Within PBEsol ΔSCF on r2SCAN+rVV10 geometries, a C atom (in C4H10O2Sb; bonded to 3 H and C; one of 2 alike) of the adsorbed product of the step N-H* + Sb(OEt)3 → N-Sb(OEt)2* + EtOH on β-Si3N4(0001) slab terminated by 6.0 NH2 and 6.0 NH per square nanometer of surface (adsorbed at a surface density of 0.67 × 10¹⁴ per cm²) (remark: its lab check passed, but had no case like this; the product may have lower forms; less sure, as electrons probably drifted into a level that the hole pulls down) is found to have a C 1s binding energy (referenced to the vacuum level of the adsorbate-free surface, calibrated to one measured line) of 289.16 eV.

Within HSE06 ΔSCF on r2SCAN+rVV10 geometries, a C atom (in C5H12CuNO; bonded to 3 H and N; 1.3 Å above the adsorbate-free surface's top heavy atom) of the adsorbed product of the step O-H* + Cu(dmap)2 → O-Cu(dmap)* + Hdmap (dmap = 1-dimethylamino-2-propoxo) on α-cristobalite SiO2(101) with 4.9 single silanols per nm² (coverage 0.61 per nm²) (remark: its lab check passed, but had no case like this; the product may have lower forms) is found to have a C 1s binding energy (referenced to the vacuum level of the adsorbate-free surface, calibrated to one measured line) of 291.73 eV.

A C atom (bonded to 3 H and N; one of 2 alike) of intact adsorbed HNMe2 on hydroxylated anatase TiO2(001) surface (4.7 terminal OH/nm²) (adsorbed at a surface density of 0.78 × 10¹⁴ per cm²) was studied in PBEsol ΔSCF on r2SCAN+rVV10 geometries (remark: the real surface's full reconstruction is left out; at best metastable, as a reacted form is lower), where its C 1s binding energy (referenced to the vacuum level of the adsorbate-free surface, calibrated to one measured line) equals 291.14 eV.

A C atom (in C2H5O; bonded to 3 H and C) of reacted EtOH (split into C2H5O (on Hf) and H (on O)) on bare amorphous HfO2 substrate (adsorbed at a surface density of 0.84 × 10¹⁴ per cm²) was studied in PBEsol ΔSCF on r2SCAN+rVV10 geometries (remark: its lab check passed, but had no case like this; one small patch, and a learned potential made the glass; other products may be lower), where its C 1s binding energy (referenced to the vacuum level of the adsorbate-free surface, calibrated to one measured line) equals 290.19 eV.

Within HSE06 ΔSCF on r2SCAN+rVV10 geometries, a C atom (in C4H10AlO3; bonded to 3 H and C) of the adsorbed product of the step O-AlEt2* + O3 → O-AlEt(CH2CH2-OOOH)* (earlier: AlEt3 monomer binds at O-H and loses Et as C2H6) on hydroxylated α-Al2O3(0001), with 15.3 bridging OH per nm² (coverage 0.73 per nm²) (remark: its lab check passed, but had no case like this; the product may have lower forms) is found to have a C 1s binding energy (referenced to the vacuum level of the adsorbate-free surface, calibrated to one measured line) of 288.58 eV.